Relaxed structures from a DFT study of these cases:
- bis(N,N'-diisopropylacetamidinato)cobalt adsorbed on amorphous SiO2 with 4.1 OH per nm²
- the reaction O-H* + Co(iPr-amd)2 → O-Co(iPr-amd)* + HiPr-amd (Co(iPr-amd)2 = bis(N,N'-diisopropylacetamidinato)cobalt) on amorphous SiO2 with 4.1 OH per nm²

They can include metastable forms and reference structures, such as a clean host or a free molecule. Learned potentials proposed many of the starting structures, and made any amorphous part.

A slab (C16CoH46N4O60Si29, net moment 3 μB), relaxed in r2SCAN+rVV10 with the first 34 atoms held:
156
Lattice="12.0481 0 0 -0.1842 12.0409 0 0 0 32.5" pbc="T T F"
H 6.495 8.504 6
H 1.397 2.37 6.221
H 5.891 4.253 6.189
H 11.44 11.547 6.236
O 0.269 11.59 6.618
O 0.771 2.226 6.933
O 8.161 3.645 7.092
H 10.634 4.226 7.212
Si 6.606 3.958 7.436
Si 6.571 8.685 7.449
Si 0.771 0.764 7.654
O 7.192 10.182 7.744
H 2.94 4.14 7.884
Si 9.444 3.98 8.027
O 5.941 2.668 8.148
O 7.549 7.546 8.092
O 5.076 8.57 8.086
O 2.237 0.405 8.21
O 6.488 5.182 8.481
O 9.145 0.083 8.704
O 11.695 0.874 8.784
O 9.067 5.368 8.81
O 3.884 10.753 8.875
O 9.703 2.679 8.951
Si 7.654 6.183 8.968
Si 7.948 10.878 9
Si 3.326 0.06 9.346
Si 10.2 1.178 9.301
Si 4.285 9.267 9.312
O 8.806 9.659 9.647
O 2.968 8.441 9.835
O 6.863 11.426 10.101
O 5.329 9.28 10.562
O 2.308 11.819 10.685
Si 3.013 4.298 9.329
O 3.018 5.893 9.46
O 4.472 1.163 9.663
Si 5.365 2.516 9.669
O 4.379 3.744 9.989
O 1.799 3.602 10.152
O 7.322 6.422 10.535
Si 2.854 7.021 10.573
O 6.529 2.631 10.807
O 10.355 1.097 10.902
Si 9.194 9.476 11.216
O 1.412 6.79 11.279
O 10.676 10.014 11.492
O 11.728 3.275 11.559
O 4.136 7.032 11.581
Si 1.295 3.321 11.668
O 9.004 7.961 11.714
Si 7.108 11.493 11.707
O 9.046 3.181 11.786
Si 10.454 2.358 11.924
Si 4.968 8.4 11.912
O 7.97 0.865 12.016
Si 7.61 2.436 12.004
Si 7.663 7.079 11.966
Si 2.01 0.291 12.132
O 8.171 10.357 12.107
O 1.956 1.924 12.208
O 0.336 11.797 12.379
O 6.412 7.991 12.497
O 1.69 4.579 12.642
Si 1.176 6.128 12.747
O 5.872 11.345 12.744
Si 11.427 10.58 12.804
O 3.984 9.263 12.857
O 7.95 6.035 13.159
O 11.714 6.171 13.337
O 0.243 9.316 13.323
O 2.777 11.638 13.253
O 10.726 1.816 13.414
O 7.12 2.748 13.515
O 1.971 7.181 13.717
Si 3.371 10.289 13.946
O 10.381 11.218 13.886
H 3.977 2.986 14.079
Si 1.17 8.466 14.349
Si 5.946 11.291 14.396
Si 10.287 0.687 14.485
H 7.999 10.412 14.577
Si 8.29 6.415 14.717
O 9.723 7.192 14.724
O 8.715 0.896 14.768
H 2.099 1.398 14.812
Si 11.222 6.604 14.849
Si 7.386 1.846 14.865
H 3.203 4.332 14.935
O 2.269 9.527 14.866
O 7.101 10.256 14.892
O 4.555 10.702 14.948
O 6.209 0.742 14.984
C 3.896 3.494 15.044
H 7.001 8.218 15.156
H 4.875 3.895 15.311
O 7.14 7.295 15.411
O 0.147 7.801 15.418
O 8.49 5.049 15.586
H 1.306 2.746 15.663
C 2.043 1.939 15.756
H 9.426 4.917 15.844
O 11.225 5.317 15.818
O 11.067 0.879 15.882
H 11.953 1.251 15.886
H 3.694 7.232 15.935
H 7.675 3.686 16.046
C 3.397 2.544 16.128
H 4.122 1.729 16.233
O 7.347 2.768 16.17
H 1.729 1.25 16.547
H 11.752 5.296 16.704
H 4.614 8.5 16.762
C 4.008 7.606 16.912
H 2.205 8.69 17.32
N 3.246 3.253 17.376
H 4.634 6.838 17.375
H 10.521 3.505 17.481
C 2.807 7.907 17.798
H 5.852 2.236 17.943
N 2.017 6.693 17.922
Co 2.261 4.74 18.214
N 0.298 5.351 18.209
H 10.949 7.696 18.168
H 4.636 1.01 18.263
C 0.753 6.637 18.262
H 0.328 8.739 18.279
C 3.938 3.016 18.485
C 10.772 3.536 18.541
C 5.013 1.98 18.594
C -0.112 7.804 18.619
H 11.6 2.84 18.707
H 10.342 5.62 18.811
C 11.181 4.932 18.995
H 9.908 3.182 19.104
H 3.874 9.295 19.075
C 3.253 8.403 19.172
N 3.532 3.825 19.465
H 5.374 1.882 19.615
H 3.84 7.627 19.669
H 11.796 7.863 19.7
H 2.399 8.643 19.808
H 6.196 4.248 19.865
H 5.311 5.742 20.174
C 11.496 4.922 20.488
C 5.525 4.745 20.567
C 4.219 3.965 20.731
H 0.253 4.208 20.682
H 11.824 5.899 20.845
H 4.457 2.973 21.142
H 10.621 4.623 21.07
H 2.998 5.641 21.315
H 6.043 4.853 21.523
C 3.29 4.665 21.713
H 2.384 4.08 21.873
H 3.781 4.818 22.675

A slab (C16CoH46N4O60Si29, net moment 1 μB), relaxed in r2SCAN+rVV10 with the first 34 atoms held:
156
Lattice="12.0481 0 0 -0.1842 12.0409 0 0 0 32.5" pbc="T T F"
H 6.495 8.504 6
H 1.397 2.37 6.221
H 5.891 4.253 6.189
H 11.44 11.547 6.236
O 0.269 11.59 6.618
O 0.771 2.226 6.933
O 8.161 3.645 7.092
H 10.634 4.226 7.212
Si 6.606 3.958 7.436
Si 6.571 8.685 7.449
Si 0.771 0.764 7.654
O 7.192 10.182 7.744
H 2.94 4.14 7.884
Si 9.444 3.98 8.027
O 5.941 2.668 8.148
O 7.549 7.546 8.092
O 5.076 8.57 8.086
O 2.237 0.405 8.21
O 6.488 5.182 8.481
O 9.145 0.083 8.704
O 11.695 0.874 8.784
O 9.067 5.368 8.81
O 3.884 10.753 8.875
O 9.703 2.679 8.951
Si 7.654 6.183 8.968
Si 7.948 10.878 9
Si 3.326 0.06 9.346
Si 10.2 1.178 9.301
Si 4.285 9.267 9.312
O 8.806 9.659 9.647
O 2.968 8.441 9.835
O 6.863 11.426 10.101
O 5.329 9.28 10.562
O 2.308 11.819 10.685
Si 3.015 4.295 9.33
O 3.005 5.891 9.458
O 4.47 1.166 9.662
Si 5.366 2.517 9.667
O 4.386 3.751 9.987
O 1.813 3.588 10.161
O 7.323 6.417 10.537
Si 2.85 7.019 10.572
O 6.539 2.634 10.795
O 10.358 1.092 10.903
Si 9.197 9.475 11.216
O 1.407 6.785 11.282
O 10.685 9.995 11.505
O 11.741 3.271 11.56
O 4.135 7.024 11.574
Si 1.308 3.309 11.677
O 9 7.961 11.714
Si 7.107 11.492 11.705
O 9.059 3.179 11.771
Si 10.464 2.356 11.92
Si 4.961 8.398 11.909
O 7.96 0.868 12.025
Si 7.619 2.442 11.991
Si 7.656 7.083 11.966
Si 2.013 0.279 12.143
O 8.183 10.367 12.103
O 1.959 1.914 12.23
O 0.337 11.783 12.379
O 6.407 7.998 12.488
O 1.701 4.572 12.651
O 5.864 11.319 12.724
Si 1.182 6.121 12.75
O 3.962 9.25 12.845
Si 11.426 10.575 12.818
O 7.939 6.054 13.174
O 2.77 11.619 13.264
O 10.737 1.82 13.413
O 11.723 6.136 13.364
O 0.228 9.316 13.374
O 7.138 2.786 13.496
O 1.97 7.177 13.717
O 10.367 11.226 13.884
Si 3.373 10.273 13.952
H 5.164 3.914 14.349
H 4.046 5.279 14.434
Si 1.176 8.455 14.374
Si 5.945 11.301 14.378
Si 10.278 0.698 14.476
H 8.022 10.482 14.558
Si 8.235 6.486 14.728
O 8.711 0.933 14.77
Si 7.366 1.871 14.843
H 3.006 2.999 14.831
O 9.711 7.188 14.751
O 6.197 0.766 14.91
Si 11.2 6.604 14.853
O 2.288 9.5 14.888
O 7.132 10.303 14.882
O 4.574 10.677 14.932
C 4.516 4.483 15.016
H 7.052 8.395 15.112
O 7.121 7.455 15.343
O 0.161 7.755 15.433
H 1.936 1.444 15.508
C 3.467 3.573 15.647
H 1.926 5.099 15.6
O 8.317 5.148 15.653
O 11.158 0.925 15.815
H 5.139 4.94 15.785
O 11.106 5.331 15.865
H 9.211 4.963 15.98
H 7.509 3.739 16.056
H 11.904 4.842 16.089
O 7.333 2.779 16.157
H 2.137 11.907 16.215
C 2.352 4.387 16.316
C 2.274 0.937 16.41
H 10.786 0.619 16.646
N 4.091 2.657 16.579
H 1.569 3.718 16.69
C 3.595 1.47 16.881
H 1.506 1.093 17.172
H 2.737 4.957 17.162
H 4.842 10.2 17.416
H 8.783 1.08 17.483
H 4.608 6.009 17.452
H 6.298 6.493 17.585
N 4.425 0.815 17.698
H 7.355 11.932 17.839
Co 5.533 2.408 17.909
C 5.378 6.341 18.149
H 2.821 11.393 18.14
C 8.417 0.394 18.249
C 4.758 10.567 18.438
C 3.792 11.743 18.516
H 8.993 11.679 18.468
H 5.061 7.303 18.557
N 6.142 4.081 18.774
H 5.75 10.864 18.776
H 4.416 9.748 19.075
N 6.983 2.115 19.202
H 3.566 4.542 19.315
C 5.572 5.327 19.264
C 8.055 1.185 19.505
C 7.012 3.4 19.519
H 8.951 1.753 19.788
C 3.775 0.172 19.957
H 3.018 0.958 20
C 4.258 5.045 19.994
H 6.27 5.771 19.986
H 8.348 4.924 20.25
H 4.707 0.592 20.341
H 3.792 5.967 20.351
H 6.641 11.71 20.453
C 7.865 4.009 20.597
H 3.278 11.392 20.606
C 7.705 0.271 20.677
H 4.421 4.383 20.848
H 8.628 3.316 20.942
H 8.349 11.637 20.908
H 7.247 4.272 21.459
H 7.484 0.864 21.567

A slab (C16CoH46N4O60Si29, net moment 3 μB), relaxed in r2SCAN+rVV10 with the first 34 atoms held:
156
Lattice="12.0481 0 0 -0.1842 12.0409 0 0 0 32.5" pbc="T T F"
H 6.495 8.504 6
H 1.397 2.37 6.221
H 5.891 4.253 6.189
H 11.44 11.547 6.236
O 0.269 11.59 6.618
O 0.771 2.226 6.933
O 8.161 3.645 7.092
H 10.634 4.226 7.212
Si 6.606 3.958 7.436
Si 6.571 8.685 7.449
Si 0.771 0.764 7.654
O 7.192 10.182 7.744
H 2.94 4.14 7.884
Si 9.444 3.98 8.027
O 5.941 2.668 8.148
O 7.549 7.546 8.092
O 5.076 8.57 8.086
O 2.237 0.405 8.21
O 6.488 5.182 8.481
O 9.145 0.083 8.704
O 11.695 0.874 8.784
O 9.067 5.368 8.81
O 3.884 10.753 8.875
O 9.703 2.679 8.951
Si 7.654 6.183 8.968
Si 7.948 10.878 9
Si 3.326 0.06 9.346
Si 10.2 1.178 9.301
Si 4.285 9.267 9.312
O 8.806 9.659 9.647
O 2.968 8.441 9.835
O 6.863 11.426 10.101
O 5.329 9.28 10.562
O 2.308 11.819 10.685
Si 3.012 4.3 9.329
O 3.033 5.896 9.465
O 4.473 1.16 9.659
Si 5.361 2.513 9.665
O 4.373 3.738 9.992
O 1.788 3.618 10.144
O 7.318 6.457 10.522
Si 2.858 7.024 10.575
O 6.527 2.619 10.795
O 10.346 1.096 10.902
Si 9.18 9.481 11.22
O 1.41 6.804 11.269
O 11.717 3.285 11.547
O 10.656 10.037 11.48
O 4.131 7.04 11.594
Si 1.283 3.331 11.659
O 9.009 7.97 11.747
Si 7.09 11.5 11.709
O 9.035 3.174 11.754
Si 10.445 2.364 11.92
Si 4.981 8.399 11.924
Si 7.603 2.44 11.997
Si 7.679 7.065 11.967
Si 1.996 0.303 12.124
O 7.957 0.866 12.05
O 8.141 10.348 12.108
O 1.954 1.937 12.19
O 0.312 11.833 12.355
O 6.412 7.936 12.528
O 1.673 4.594 12.632
Si 1.158 6.141 12.731
O 5.844 11.354 12.731
Si 11.407 10.618 12.786
O 4.012 9.265 12.883
O 8.004 5.915 13.04
O 2.753 11.637 13.242
O 11.686 6.194 13.302
O 0.243 9.364 13.292
O 10.738 1.815 13.401
O 7.09 2.8 13.49
O 1.927 7.197 13.722
H 3.897 2.898 13.919
Si 3.37 10.308 13.947
O 10.337 11.231 13.861
Si 1.135 8.501 14.33
H 7.921 10.284 14.399
Si 5.94 11.332 14.388
Si 10.282 0.696 14.474
Si 8.623 5.631 14.506
O 9.367 4.19 14.566
O 8.745 1.032 14.825
H 1.944 1.44 14.816
H 3.236 4.3 14.779
O 6.223 0.794 14.946
Si 7.381 1.925 14.856
C 3.893 3.431 14.872
Si 11.311 6.526 14.875
O 9.708 6.783 14.903
O 2.261 9.531 14.856
O 7.098 10.329 14.897
O 4.535 10.765 14.952
H 4.905 3.787 15.074
H 10.192 4.172 15.076
H 4.047 7.118 15.258
O 0.062 7.868 15.378
H 1.307 2.866 15.65
O 7.421 5.559 15.605
H 6.677 6.168 15.557
C 1.995 2.018 15.738
O 11.209 0.728 15.798
O 11.723 5.25 15.772
C 3.404 2.534 16.004
H 5.379 8.037 16.007
H 4.086 1.68 16.084
H 7.28 3.801 16.076
H 11.351 1.564 16.245
O 7.259 2.835 16.174
C 4.58 7.312 16.191
H 5.003 6.362 16.541
H 1.664 1.378 16.557
H 0.139 5.415 16.665
H 3.156 8.739 16.905
N 3.396 3.287 17.238
C 3.63 7.823 17.27
N 2.631 6.793 17.502
H 5.84 1.898 17.843
H 10.4 4.543 17.817
C 1.443 6.987 18.036
H 1.477 9.131 18.043
H 4.43 0.884 18.112
Co 2.619 4.891 18.056
H 11.908 8.416 18.117
N 0.767 5.814 18.166
C 4.069 2.977 18.337
H 5.161 8.889 18.377
C 4.952 1.774 18.467
C 0.89 8.312 18.456
C 4.388 8.139 18.557
H 11.54 3.584 18.778
C 10.885 4.461 18.79
H 4.863 7.231 18.938
H 11.053 6.581 19.032
C 11.707 5.702 19.119
N 3.834 3.879 19.295
H 3.712 8.516 19.328
H 5.262 1.614 19.497
H 10.112 4.3 19.543
H 0.892 8.404 19.545
H 6.543 3.745 19.579
H 6.017 5.408 19.843
C 6.027 4.405 20.277
C 4.591 3.939 20.53
C 0.181 5.613 20.551
H 0.78 4.705 20.66
H 0.818 6.463 20.805
H 4.628 2.943 20.998
H 3.788 5.871 21.037
H 6.6 4.438 21.208
H 11.407 5.573 21.268
C 3.884 4.881 21.493
H 2.883 4.519 21.729
H 4.447 4.984 22.422

A slab (C16CoH46N4O60Si29, net moment 1 μB), relaxed in r2SCAN+rVV10 with the first 34 atoms held:
156
Lattice="12.0481 0 0 -0.1842 12.0409 0 0 0 32.5" pbc="T T F"
H 6.495 8.504 6
H 1.397 2.37 6.221
H 5.891 4.253 6.189
H 11.44 11.547 6.236
O 0.269 11.59 6.618
O 0.771 2.226 6.933
O 8.161 3.645 7.092
H 10.634 4.226 7.212
Si 6.606 3.958 7.436
Si 6.571 8.685 7.449
Si 0.771 0.764 7.654
O 7.192 10.182 7.744
H 2.94 4.14 7.884
Si 9.444 3.98 8.027
O 5.941 2.668 8.148
O 7.549 7.546 8.092
O 5.076 8.57 8.086
O 2.237 0.405 8.21
O 6.488 5.182 8.481
O 9.145 0.083 8.704
O 11.695 0.874 8.784
O 9.067 5.368 8.81
O 3.884 10.753 8.875
O 9.703 2.679 8.951
Si 7.654 6.183 8.968
Si 7.948 10.878 9
Si 3.326 0.06 9.346
Si 10.2 1.178 9.301
Si 4.285 9.267 9.312
O 8.806 9.659 9.647
O 2.968 8.441 9.835
O 6.863 11.426 10.101
O 5.329 9.28 10.562
O 2.308 11.819 10.685
Si 3.015 4.295 9.33
O 3.005 5.891 9.459
O 4.47 1.166 9.662
Si 5.366 2.517 9.667
O 4.386 3.75 9.987
O 1.813 3.588 10.161
O 7.323 6.417 10.537
Si 2.849 7.02 10.572
O 6.539 2.634 10.795
O 10.358 1.092 10.903
Si 9.198 9.475 11.216
O 1.407 6.785 11.282
O 10.685 9.995 11.505
O 11.741 3.271 11.56
O 4.135 7.025 11.575
Si 1.308 3.309 11.677
O 9 7.961 11.714
Si 7.107 11.492 11.705
O 9.059 3.179 11.772
Si 10.464 2.356 11.92
Si 4.961 8.399 11.909
O 7.961 0.868 12.025
Si 7.62 2.442 11.991
Si 7.656 7.083 11.966
Si 2.014 0.279 12.143
O 8.183 10.367 12.104
O 1.959 1.914 12.23
O 0.338 11.783 12.379
O 6.407 7.999 12.487
O 1.701 4.573 12.651
O 5.865 11.32 12.725
Si 1.181 6.121 12.751
O 3.963 9.251 12.846
Si 11.426 10.575 12.818
O 7.938 6.055 13.175
O 2.771 11.62 13.264
O 10.737 1.819 13.413
O 11.722 6.136 13.365
O 0.228 9.316 13.374
O 7.137 2.785 13.496
O 1.97 7.177 13.717
O 10.367 11.227 13.883
Si 3.374 10.273 13.952
H 5.154 3.906 14.348
H 4.033 5.268 14.427
Si 1.176 8.455 14.374
Si 5.945 11.302 14.379
Si 10.278 0.698 14.476
H 8.021 10.48 14.554
Si 8.234 6.489 14.728
O 8.712 0.933 14.771
Si 7.367 1.872 14.844
H 3 2.986 14.835
O 9.711 7.19 14.75
O 6.198 0.767 14.913
Si 11.199 6.606 14.853
O 2.288 9.501 14.887
O 7.132 10.303 14.882
O 4.573 10.678 14.933
C 4.505 4.476 15.012
H 7.052 8.399 15.112
O 7.121 7.459 15.343
O 0.161 7.756 15.434
H 1.948 1.418 15.505
C 3.46 3.565 15.648
H 1.917 5.089 15.602
O 8.316 5.153 15.655
O 11.157 0.921 15.817
H 5.127 4.939 15.779
O 11.104 5.333 15.865
H 9.211 4.966 15.981
H 7.512 3.743 16.052
H 11.902 4.842 16.088
O 7.337 2.783 16.156
H 2.149 11.891 16.233
C 2.343 4.376 16.317
C 2.282 0.923 16.415
N 4.089 2.654 16.581
H 10.761 0.656 16.651
H 1.561 3.705 16.689
C 3.599 1.465 16.886
H 1.509 1.086 17.17
H 2.726 4.944 17.166
H 4.853 10.204 17.423
H 8.793 1.123 17.501
H 4.577 6.001 17.451
H 6.266 6.495 17.565
N 4.432 0.819 17.707
H 7.373 11.962 17.844
Co 5.528 2.419 17.918
C 5.35 6.346 18.137
H 2.835 11.393 18.158
C 8.43 0.429 18.261
C 4.776 10.573 18.446
H 5.033 7.311 18.537
C 3.806 11.746 18.528
H 9.011 11.719 18.48
N 6.128 4.096 18.78
H 5.77 10.875 18.774
H 4.443 9.753 19.087
N 6.978 2.135 19.215
H 3.555 4.554 19.339
C 5.559 5.345 19.262
C 8.055 1.212 19.519
C 7.002 3.422 19.526
H 8.945 1.785 19.81
C 3.796 0.177 19.97
H 3.035 0.961 20.014
C 4.252 5.067 20.007
H 6.262 5.8 19.972
H 8.343 4.947 20.244
H 4.728 0.601 20.348
H 3.787 5.992 20.358
H 6.65 11.719 20.451
C 7.854 4.039 20.6
H 3.305 11.397 20.622
C 7.706 0.29 20.685
H 4.425 4.415 20.866
H 8.355 11.664 20.919
H 8.613 3.346 20.955
H 7.235 4.315 21.457
H 7.471 0.876 21.576

A slab (C16CoH46N4O60Si29, net moment 3 μB), relaxed in r2SCAN+rVV10 with the first 34 atoms held:
156
Lattice="12.0481 0 0 -0.1842 12.0409 0 0 0 32.5" pbc="T T F"
H 6.495 8.504 6
H 1.397 2.37 6.221
H 5.891 4.253 6.189
H 11.44 11.547 6.236
O 0.269 11.59 6.618
O 0.771 2.226 6.933
O 8.161 3.645 7.092
H 10.634 4.226 7.212
Si 6.606 3.958 7.436
Si 6.571 8.685 7.449
Si 0.771 0.764 7.654
O 7.192 10.182 7.744
H 2.94 4.14 7.884
Si 9.444 3.98 8.027
O 5.941 2.668 8.148
O 7.549 7.546 8.092
O 5.076 8.57 8.086
O 2.237 0.405 8.21
O 6.488 5.182 8.481
O 9.145 0.083 8.704
O 11.695 0.874 8.784
O 9.067 5.368 8.81
O 3.884 10.753 8.875
O 9.703 2.679 8.951
Si 7.654 6.183 8.968
Si 7.948 10.878 9
Si 3.326 0.06 9.346
Si 10.2 1.178 9.301
Si 4.285 9.267 9.312
O 8.806 9.659 9.647
O 2.968 8.441 9.835
O 6.863 11.426 10.101
O 5.329 9.28 10.562
O 2.308 11.819 10.685
Si 3.016 4.296 9.326
O 3.033 5.894 9.442
O 4.472 1.163 9.66
Si 5.364 2.515 9.668
O 4.379 3.742 9.99
O 1.801 3.607 10.152
O 7.325 6.418 10.537
Si 2.861 7.014 10.559
O 6.528 2.633 10.802
O 10.35 1.094 10.903
Si 9.194 9.48 11.219
O 1.413 6.764 11.251
O 10.678 10.004 11.522
O 11.729 3.272 11.553
O 4.139 7.025 11.571
Si 1.297 3.306 11.664
O 9.001 7.965 11.715
Si 7.103 11.496 11.706
O 9.041 3.188 11.761
Si 10.446 2.365 11.914
Si 4.963 8.399 11.909
O 7.951 0.872 12.033
Si 7.607 2.447 12.002
Si 7.659 7.085 11.966
Si 2.01 0.277 12.142
O 8.178 10.371 12.105
O 1.952 1.911 12.203
O 0.334 11.784 12.386
O 6.409 7.998 12.49
O 1.697 4.561 12.648
Si 1.184 6.112 12.721
O 5.858 11.32 12.725
Si 11.424 10.579 12.834
O 3.971 9.251 12.851
O 7.943 6.058 13.176
O 11.715 6.139 13.309
O 2.764 11.611 13.265
O 10.7 1.838 13.409
O 0.223 9.315 13.386
O 7.132 2.788 13.509
O 1.974 7.169 13.683
O 10.384 11.232 13.921
Si 3.373 10.27 13.956
Si 1.181 8.435 14.359
Si 5.941 11.301 14.378
Si 10.287 0.713 14.491
H 8.023 10.503 14.596
H 2.629 2.558 14.724
Si 8.244 6.478 14.732
O 9.721 7.185 14.747
O 8.716 0.936 14.787
Si 11.203 6.578 14.806
O 6.193 0.766 14.915
Si 7.37 1.872 14.858
O 2.294 9.476 14.883
O 7.125 10.301 14.883
O 4.57 10.678 14.942
H 7.053 8.373 15.118
O 7.132 7.439 15.365
O 0.179 7.702 15.409
H 1.947 1.105 15.483
O 8.34 5.137 15.649
C 2.442 2.058 15.676
O 11.164 1.011 15.808
H 2.366 4.812 15.835
O 11.102 5.28 15.784
H 11.845 4.676 15.896
H 9.251 4.932 15.918
H 0.605 3.037 16.102
H 7.532 3.719 16.056
H 3.404 1.847 16.151
O 7.307 2.774 16.171
H 0.198 10.665 16.293
H 11.509 0.309 16.366
C 1.589 2.92 16.597
C 2.24 4.294 16.793
H 11.1 9.479 16.945
H 3.23 4.168 17.237
C 11.847 10.225 17.213
H 1.489 8.922 17.396
H 4.063 9.221 17.382
H 10.764 3.01 17.521
H 1.658 4.934 17.461
H 5.751 11.273 17.536
H 5.599 0.967 17.602
N 1.415 2.221 17.847
H 11.363 11.005 17.813
C 0.946 9.637 18.028
C 5.993 0.121 18.168
H 11.662 4.355 18.231
H 7.045 0.32 18.389
C 11.301 3.342 18.414
N 1.809 10.725 18.417
C 3.892 9.344 18.455
C 0.394 2.407 18.684
C 3.107 10.599 18.692
H 3.343 8.468 18.801
Co 2.023 0.62 18.891
H 11.797 8.064 18.938
H 4.859 9.373 18.95
H 10.597 3.375 19.242
C 0.401 8.886 19.244
N 3.599 11.739 19.162
H 9.907 1.03 19.379
C 4.999 11.975 19.45
N 0.501 1.618 19.745
H 4.874 2.033 19.814
H 1.213 8.476 19.847
H 11.877 9.568 19.877
H 5.413 11.12 20.006
H 10.549 11.652 20.036
C 10.367 0.612 20.277
C 5.285 1.166 20.338
H 6.325 1.379 20.592
C 11.53 1.478 20.765
H 9.595 0.517 21.045
H 11.137 2.467 21.04
H 4.717 1.027 21.259
H 0.364 11.931 21.753
C 0.126 0.868 22.002
H 0.936 1.501 22.365
H 11.444 0.737 22.802

A slab (C16CoH46N4O60Si29, net moment 1 μB), relaxed in r2SCAN+rVV10 with the first 34 atoms held:
156
Lattice="12.0481 0 0 -0.1842 12.0409 0 0 0 32.5" pbc="T T F"
H 6.495 8.504 6
H 1.397 2.37 6.221
H 5.891 4.253 6.189
H 11.44 11.547 6.236
O 0.269 11.59 6.618
O 0.771 2.226 6.933
O 8.161 3.645 7.092
H 10.634 4.226 7.212
Si 6.606 3.958 7.436
Si 6.571 8.685 7.449
Si 0.771 0.764 7.654
O 7.192 10.182 7.744
H 2.94 4.14 7.884
Si 9.444 3.98 8.027
O 5.941 2.668 8.148
O 7.549 7.546 8.092
O 5.076 8.57 8.086
O 2.237 0.405 8.21
O 6.488 5.182 8.481
O 9.145 0.083 8.704
O 11.695 0.874 8.784
O 9.067 5.368 8.81
O 3.884 10.753 8.875
O 9.703 2.679 8.951
Si 7.654 6.183 8.968
Si 7.948 10.878 9
Si 3.326 0.06 9.346
Si 10.2 1.178 9.301
Si 4.285 9.267 9.312
O 8.806 9.659 9.647
O 2.968 8.441 9.835
O 6.863 11.426 10.101
O 5.329 9.28 10.562
O 2.308 11.819 10.685
Si 3.015 4.295 9.33
O 3.003 5.891 9.459
O 4.469 1.165 9.66
Si 5.365 2.515 9.668
O 4.388 3.75 9.988
O 1.81 3.589 10.155
O 7.316 6.42 10.534
Si 2.846 7.019 10.572
O 6.531 2.612 10.806
O 10.347 1.097 10.903
Si 9.198 9.47 11.215
O 1.403 6.793 11.282
O 11.73 3.277 11.541
O 10.678 10.005 11.503
O 4.135 7.02 11.572
Si 1.297 3.313 11.669
O 8.997 7.956 11.712
Si 7.111 11.487 11.702
O 9.039 3.179 11.773
Si 10.452 2.367 11.915
Si 4.957 8.395 11.904
Si 7.609 2.43 12.007
Si 7.651 7.08 11.965
Si 2.013 0.286 12.143
O 7.964 0.856 12.054
O 8.177 10.355 12.102
O 1.955 1.92 12.219
O 0.334 11.797 12.377
O 6.401 7.995 12.493
O 1.687 4.578 12.64
Si 1.163 6.123 12.747
O 5.863 11.306 12.714
O 3.946 9.247 12.829
Si 11.414 10.597 12.815
O 7.925 6.04 13.165
O 11.701 6.154 13.344
O 2.773 11.627 13.27
O 10.726 1.845 13.409
O 0.226 9.34 13.36
O 7.117 2.759 13.513
O 1.953 7.178 13.719
Si 3.373 10.271 13.943
O 10.345 11.248 13.873
H 4.378 3.552 14.423
Si 1.159 8.467 14.357
Si 5.975 11.251 14.361
Si 10.327 0.72 14.497
H 8.045 10.39 14.468
Si 8.261 6.448 14.717
O 9.705 7.205 14.705
H 2.681 3.201 14.8
Si 11.193 6.599 14.848
O 7.166 10.25 14.843
O 6.252 0.7 14.94
O 8.783 1.03 14.874
Si 7.372 1.863 14.872
O 2.285 9.498 14.879
O 4.601 10.629 14.914
H 7.047 8.307 15.135
C 3.649 3.458 15.23
H 3.346 5.562 15.294
O 7.128 7.373 15.382
O 0.137 7.782 15.418
O 8.414 5.093 15.61
O 11.309 0.752 15.772
O 11.153 5.33 15.841
H 3.966 2.638 15.875
H 9.338 4.956 15.903
C 3.564 4.759 16.012
H 5.679 5.123 15.954
H 7.52 3.698 16.071
O 7.177 2.787 16.16
H 3.709 0.6 16.346
H 11.473 1.542 16.31
H 3.049 7.304 16.528
C 4.885 5.091 16.699
H 11.73 5.334 16.685
N 2.425 4.703 16.932
H 9.802 3.092 16.961
H 2.532 11.363 17.047
H 4.864 6.063 17.188
C 3.526 0.025 17.254
H 5.144 4.334 17.438
C 1.865 5.779 17.444
C 2.459 7.154 17.432
H 1.688 7.919 17.482
H 4.245 11.492 17.473
H 4.649 2.431 17.835
H 11.134 7.713 17.78
Co 1.264 3.539 17.929
C 9.696 3.155 18.045
N 0.668 5.464 17.996
H 11.756 11.459 17.96
N 1.968 1.716 18.137
H 10.19 1.103 18.317
H 8.639 3.056 18.286
H 3.135 7.285 18.28
C 3.18 0.954 18.409
N 11.921 2.263 18.353
H 10.046 4.141 18.358
H 10.145 6.369 18.363
C 0.776 1.268 18.46
C 10.937 7.069 18.639
C 4.337 1.888 18.725
C 10.522 2.074 18.715
C 0.245 11.893 18.808
H 1.133 11.294 18.989
H 5.196 1.316 19.078
C 0.149 6.326 19.073
H 3.006 0.343 19.306
H 0.911 7.074 19.319
H 4.057 2.611 19.494
H 10.564 7.692 19.455
H 11.639 11.834 19.676
C 10.282 2.062 20.227
H 11.134 4.806 20.164
C 11.948 5.509 20.332
H 9.235 1.838 20.44
H 0.787 4.938 20.614
H 10.897 1.316 20.732
H 10.518 3.031 20.666
H 11.67 6.161 21.163
